First-principles data

We ran r2SCAN on the (10-10) face of VTaC2 (space group R-3m, #166) (4.4 Å thick film) and found that its work function φ is 4.53 eV.
We ran PBE on the (100) face of cobalt monoboride (space group Pnma, #62) (7.6 Å thick film) and found that its work function φ is 4.35 eV.
When the (110) surface of RuCoPtNi (space group P4mm) (7.4 Å film) is calculated with PBEsol, the work function φ is 5.19 eV.
We ran PW91 on a (110) surface slab of indium (~13 Å thick, outermost In replaced by Ag) and found that its work function φ is 4.16 eV.
When the (110) face of L10 NiFe (space group P4/mmm, #123) (10.5 Å thick film) is calculated with r2SCAN, the work function φ is 4.57 eV.
We ran r2SCAN on the (100) face of YScInN3 (space group Imm2, #44) (5.0 Å thick film) and found that its work function φ is 3.86 eV.
When a (110) film of Co2Pd (about 7 Å thick ({100} on the underlying cubic axes)) is calculated with PBEsol, the work function φ is 4.93 eV.
When the (010) face of IrAgTe4 (space group P21/c, #14) (13.2 Å thick film) is calculated with LDA, the work function φ is 4.74 eV.
When the (010) face of AuCuSn2 (space group Pnnm, #58) (10.9 Å thick film) is calculated with PBE+D3, the work function φ is 4.34 eV.
When the (11-20) face of CdSnSb2 (space group P3m1, #156) (6.9 Å thick film) is calculated with PBEsol, the work function φ is 4.88 eV.
When the (010) face of ReCoP (space group Pnma, #62) (7.5 Å thick film) is calculated with PW91, the work function φ is 5.11 eV.
When a neutral W vacancy (next to 4 S and 2 Se) in a sheet of W3S5Se (27-atom cell) is calculated with PBE (remark: doubtful), the work function φ is 5.12 eV.
When the (10-11) face of trigonal tellurium (space group P3221, #154) (11.6 Å thick film) is calculated with PBEsol, the work function φ is 4.61 eV. As measured, Te (P3121) has a work function of 4.73 eV (approximate, photoelectric threshold).
When the (100) surface of PtBi2 (space group I4/mmm) (5.1 Å film) is calculated with PBEsol, the work function φ is 4.07 eV.
When the (001) surface of tetragonal WSi2 (space group I4/mmm) (3.9 Å film) is calculated with PBEsol, the work function φ is 4.56 eV. Measurements on WSi2 (I4/mmm) find a work function of 4.62 eV.
We ran PBE on the (001) face of rock-salt hafnium nitride (space group Fm-3m, #225) (11.3 Å thick film) and found that its work function φ is 2.33 eV. Measurements on HfN (Fm-3m) find a work function of 3.7 eV.
When the (010) face of Pb3GeSn2 (space group Imm2, #44) (20.9 Å thick film) is calculated with PBEsol, the work function φ is 4.27 eV.
We ran revPBE on the (111) face of fcc cobalt (6.1 Å thick film) and found that its work function φ is 4.88 eV. Experimentally, Co (fcc, Fm-3m) has a work function of 5 eV.
We ran BLYP on a (11-20) surface slab of titanium monosulfide (~8 Å thick, outermost S replaced by Se) (remark: doubtful) and found that its work function φ is 3.57 eV.
When the (11-20) face of ordered Ta0.5Nb0.5N (space group P-6m2, #187) (4.4 Å thick film) is calculated with LDA, the work function φ is 4.25 eV.
When the (110) face of L10 NiCu (14.2 Å thick film) is calculated with LDA, the work function φ is 5.20 eV.
When a two-dimensional (2D) nanosheet of ordered FeS0.5Te0.5 (space group P21/m, #11) (1 monolayer) is calculated with PBE+D3(BJ) (remark: doubtful), the work function φ is 4.46 eV.
When the (010) face of Ti2HfCN2 (space group Imm2, #44) (6.5 Å thick film) is calculated with PBEsol, the work function φ is 3.07 eV.
We ran PBE on the (110) face of niobium carbide (space group F-43m, #216) (5.1 Å thick film) and found that its work function φ is 3.91 eV. Experimentally, NbC (Fm-3m) has a work function of 4.02 eV (298 K).